wurtzite AlN with O on 6.25% of the anion sites and compensating vacancies on 2.08% of the cation sites, (0001) film at -2% biaxial strain, Al47N45O3 cell
functional: HSE06 on r2SCAN+rVV10 geometries
remark: this method missed its lab check
computed band gap (counting any defect levels): 4.89 eV

N on S's site in free-standing monolayer WS2 (2H) under 4% biaxial tension
functional: r2SCAN+rVV10
remark: a lower bound, as the guest's own compounds aren't counted; not checked against measurements
formation energy when neutral (W-rich, with N from N2 gas): 0.71 eV
formation energy when neutral (S-rich, with N from N2 gas): 1.91 eV

gas-phase dissociation TeH(NMe2) → TeH + NMe2
functional: r2SCAN-D4//ωB97X-D3(BJ)
remark: not checked against measurements
bond dissociation energy at 0 K: 1.44 eV

second transition state in the aqueous cleavage of the Si-O bond of Si(OSi(OH)3)F2-OSi(OH)3 (a cluster model of SiO2) by water, 3 further explicit waters, in pure water, associative path; at this point: H transfer
functional: B3LYP-D4/C-PCM
Si-O distance (bond to the leaving group): 1.649 Å
magnitude of the imaginary frequency: 517 cm-1

reaction AlH(N(CH3)3)* → Al(N(CH3)3)* + H* on Al-terminated Al3Ta(110)
functional: optB88-vdW//rev-vdW-DF2
remark: this method puts whole depositions too far uphill
reaction energy (each species adsorbed separately): 0.46 eV

adsorbate-free Mo (110) facet, surface Mo atom (bonded to H and 10 Mo, and to Hf of the adsorbate; 0.1 Å above the adsorbate-free surface's top heavy atom) beside reacted HfCp2Me2 (split into C11H13Hf (on Mo) and CH3 (on Mo)), surface concentration Γ = 0.89 nm⁻²
functional: RPBE ΔSCF on r2SCAN+rVV10 geometries
remark: its lab check passed, but had no case like this; other products may be lower
core-level Mo 3d5/2 binding energy (from the Fermi level, calibrated to one measured line): 227.80 eV
core-level Mo 3d5/2 binding-energy shift (relative to the substrate's own line): -0.10 eV

a-In-Ga-O (cation ratio In:Ga = 1:1), O atom (neighbours Ga at 1.87 Å (which has 4 O), Ga at 1.92 Å (4 O), In at 2.32 Å (6 O); 1.72 Å from the defect) at an O vacancy (charge +1; the missing O was bonded to 3 Ga; nearest metals Ga at 1.8 Å, Ga at 2.0 Å, Ga at 2.5 Å, In at 3.4 Å and Ga at 3.9 Å)
functional: r²SCAN
remark: not checked against measurements; a learned potential made the glass; it may ionize in a larger cell; this form is never the stable one in HSE06
isotropic ¹⁷O hyperfine coupling: -95.0 MHz
principal ¹⁷O hyperfine value (smallest in size): -87.0 MHz
principal ¹⁷O hyperfine value (middle in size): -88.0 MHz
principal ¹⁷O hyperfine value (largest in size): -112 MHz

gas-phase reaction AlMe2(StBu) → AlMe2 + StBu
functional: ωB97M(2)//PBE0-D3(BJ)
remark: not checked against measurements
bond dissociation enthalpy at 298 K: 389.9 kJ/mol

N at the Cu(111)/β-Si₃N₄(0001) coincidence interface, 1 solute per 0.50 nm², 9:1 surface unit cell match, twist angle 0°, Si₃N₄ strain -0.3% and -0.3%
functional: RPBE
remark: not checked against measurements; an idealized interface, with no sites tried inside the Si3N4
segregation energy from an interstitial site in bulk Cu (negative if bound) (most stable site): -1.77 eV

gaseous RuMeF3⁻, quartet, anion of: trifluoro(methyl)ruthenium
functional: ωB97X-D3(BJ)
zero-point energy: 1.109 eV
lowest harmonic wavenumber: 86 cm-1
highest harmonic wavenumber: 3145 cm-1

In (space group I4/mmm), body-centred tetragonal structure, in tension along [110], other stresses relaxed
functional: r²SCAN
remark: in r2SCAN the structure is unstable, or nearly so, even before it's strained
volume change (at 1% tensile strain): 0.1 %
volume change (at 1.75% tensile strain): 0.2 %
volume change (at 2.1% tensile strain): 0.1 %
volume change (at 2.5% tensile strain): 0.2 %

reaction CoH(PF3)4(g) + 1/2 Si2H6(g) → CoSi(s) + 4 PF3(g) + 2 H2(g)
functional: ωB97M(2) with measured sublimation enthalpies and rev-vdW-DF2's formation energy of the solid
remark: the same calculation in ωB97M-V missed its lab check
reaction enthalpy at 298 K: 2.58 eV